Computed values

According to DFT-PBEsol, a (11-20) film of PtB (about 9 Å thick, with Ni for the outermost Pt) has a density of states within about 0.2 eV of the Fermi level of 0.226 states/eV per atom.

At the vdW-DF2 level, tetragonal Sr₂PdGa₁₀(101) surface (I4/mmm, No. 139) (8.6 Å thick film) shows a density of states within about 0.2 eV of the Fermi level of 0.449 states/eV per atom.

At the DFT-PBEsol level, a (100) thin film of Fe₂Co₃Ni₂ (~8 Å thick, indexed on the ordered crystal's axes, outermost Fe replaced by Ru) shows a density of states within about 0.2 eV of the Fermi level of 1.127 states/eV per atom, a spin polarisation near the Fermi level of -31.49 % and a largest spin moment on one atom of 2.655 μB.

At the DFT-PBEsol level, CrB-type HfAl(110) surface (Cmcm, No. 63) (9.3 Å thick film) shows a density of states within about 0.2 eV of the Fermi level of 0.950 states/eV per atom.

At the DFT (r2SCAN) level, a (100) thin film of Mg₂Ru₂Sn (~10 Å thick, indexed on the ordered crystal's axes, outermost Mg replaced by Ag) (remark: doubtful: the cells may be in different spin or electronic states, so their differences needn't come from the stated change) shows a density of states within about 0.2 eV of the Fermi level of 0.705 states/eV per atom.

At the HSEsol level, orthorhombic NiBiTe (Pmn2₁, No. 31) shows a density of states within about 0.2 eV of the Fermi level of 0.487 states/eV per atom.

According to DFT-PBEsol, the (10-10) surface of V3Mo2Cr4 (P-3m1) (10.8 Å film) has a density of states within about 0.2 eV of the Fermi level of 0.863 states/eV per atom.

According to WC, the (100) surface of TiNb4 (C2/m) (20.2 Å film) has a density of states within about 0.2 eV of the Fermi level of 1.429 states/eV per atom.

At the v2-sregTM level, the (0001) surface of Co3Ga4 (R-3m) (12.8 Å film) shows a density of states within about 0.2 eV of the Fermi level of 0.672 states/eV per atom.

At the TM level, the (001) surface of MoPd12 (Im-3) (7.3 Å film) shows a density of states within about 0.2 eV of the Fermi level of 1.118 states/eV per atom.

According to hybrid DFT (HSE06), Ti₂AlN MAX phase(101̄0) surface (12.8 Å thick film) has a density of states within about 0.2 eV of the Fermi level of 0.491 states/eV per atom.

According to DFT-PBEsol, a (101̄1) thin film of Fe₃AlGe (≈8-Å-thick layer, indices in the ordered crystal's lattice basis) has a density of states within about 0.2 eV of the Fermi level of 0.769 states/eV per atom, a spin polarisation near the Fermi level of -25.03 % and a largest spin moment on one atom of 2.066 μB.

According to TM, a (100) thin film of Mg₃Si₂ (~8 Å thick, outermost Mg replaced by Li) has a density of states within about 0.2 eV of the Fermi level of 0.335 states/eV per atom.

According to DFT-PBEsol, tetragonal Zr₂PdH₂ (I4/mmm, No. 139) has a density of states within about 0.2 eV of the Fermi level of 0.606 states/eV per atom.

According to r2SCAN+rVV10, a 2D sheet of 2H-vanadium(IV) sulfide (P6₃/mmc, No. 194) (3 layers thick) has a density of states within about 0.2 eV of the Fermi level of 0.146 states/eV per atom, a spin polarisation near the Fermi level of -54.87 % and a largest spin moment on one atom of 1.019 μB.

According to TASK, the (0001) surface of Rh2Pd (P-3m1) (13.2 Å film) has a density of states within about 0.2 eV of the Fermi level of 1.777 states/eV per atom.

At the DFT (LDA) level, cubic CoNiAs (F4̄3m, No. 216) shows a density of states within about 0.2 eV of the Fermi level of 0.794 states/eV per atom and a mean Fermi velocity of 3.160 10⁵ m/s.

According to DFT-PBEsol, Heusler ErPd₂In(110) surface (4.7 Å thick film) has a density of states within about 0.2 eV of the Fermi level of 2.205 states/eV per atom, a spin polarisation near the Fermi level of -83.19 % and a largest spin moment on one atom of 2.438 μB.

At the DFT (r2SCAN) level, a (110) film of NiCu4 (about 8 Å thick ({210} on the underlying cubic axes), with Co for the outermost Cu) shows a density of states within about 0.2 eV of the Fermi level of 0.662 states/eV per atom, a spin polarisation near the Fermi level of -44.97 % and a largest spin moment on one atom of 2.103 μB.

According to DFT-PBEsol, tetragonal RhCu₄Zn₅(101) surface (P4/mmm, No. 123) (5.8 Å thick film) has a density of states within about 0.2 eV of the Fermi level of 0.413 states/eV per atom.

At the DFT (r2SCAN) level, the (110) surface of Ti2CrAg (P4/mmm) (4.3 Å film) shows a density of states within about 0.2 eV of the Fermi level of 0.971 states/eV per atom.

At the DFT (r2SCAN) level, trigonal Rh₂Co(101̄0) surface (P3̄m1, No. 164) (6.8 Å thick film) shows a density of states within about 0.2 eV of the Fermi level of 1.141 states/eV per atom, a spin polarisation near the Fermi level of -14.24 % and a largest spin moment on one atom of 2.224 μB.

At the HISS level, tetragonal Mo₅Pt₄(110) surface (I4/mmm, No. 139) (17.7 Å thick film) shows a density of states within about 0.2 eV of the Fermi level of 0.650 states/eV per atom.

According to DFT (r2SCAN), a (001) thin film of Ni₄S (~10 Å thick, outermost Ni replaced by Mn) has a density of states within about 0.2 eV of the Fermi level of 0.697 states/eV per atom, a spin polarisation near the Fermi level of -12.44 % and a largest spin moment on one atom of 3.925 μB.

At the vdW-DF-C09 level, tetragonal CaNiRuGe₂(100) surface (I4̄m2, No. 119) (6.0 Å thick film) shows a density of states within about 0.2 eV of the Fermi level of 0.707 states/eV per atom.

According to DFT-PBEsol, a (100) thin film of SrMnSi (≈10-Å-thick layer, indices in the ordered crystal's lattice basis) has a density of states within about 0.2 eV of the Fermi level of 0.676 states/eV per atom, a spin polarisation near the Fermi level of -20.06 % and a largest spin moment on one atom of 2.407 μB.

According to DFT-PBEsol, the (11-20) surface of Ba2Pt6GaAs (R-3m) (13.4 Å film) has a density of states within about 0.2 eV of the Fermi level of 0.427 states/eV per atom.

At the DFT (r2SCAN) level, hexagonal YbAuSb(101̄0) surface (P6₃mc, No. 186) (16.1 Å thick film) (remark: doubtful: the average over energy may be far from the value at the Fermi level itself, and can even change the other way) shows a density of states within about 0.2 eV of the Fermi level of 1.994 states/eV per atom.

At the DFT (r2SCAN) level, tetragonal CaPt₂AlGe(100) surface (P4/nmm, No. 129) (4.1 Å thick film) (remark: doubtful) shows a density of states within about 0.2 eV of the Fermi level of 0.377 states/eV per atom.

At the optB88-vdW level, the (100) surface of TiV5 (Cmmm) (10.8 Å film) shows a density of states within about 0.2 eV of the Fermi level of 1.679 states/eV per atom.

According to r2SCAN+D4+SOC, the (10-10) surface of AuBi2Sb (R-3m) (3.7 Å film) (remark: doubtful) has a density of states within about 0.2 eV of the Fermi level of 0.408 states/eV per atom.

According to HSE03+SOC, a (112̄0) thin film of Co₂NiSi₃ (roughly 8 Å in thickness, a {110} face of the cubic parent, outermost cobalt substituted with manganese) has a density of states within about 0.2 eV of the Fermi level of 0.378 states/eV per atom.